Q: What does DFT-r2SCAN give for 121Sb Mössbauer spectroscopy of Zr<sub>5</sub>Sb<sub>3</sub> (space group P6<sub>3</sub>/mcm, hexagonal)?
A: The Sb isomer shift relative to InSb is 2.15 mm/s, the electric quadrupole interaction parameter eQV_zz for antimony is -3.54 mm/s, the electric field gradient (EFG) V<sub>zz</sub> at antimony nuclei is 8.08 ×10²¹ V/m² and the EFG asymmetry (Sb) is 0.87.

Q: What does DFT-r2SCAN give for Pu<sub>2</sub>AcCs<sub>2</sub>O<sub>7</sub> (space group P1, triclinic)?
A: The m<sub>h</sub>* along a is 5.5 m0.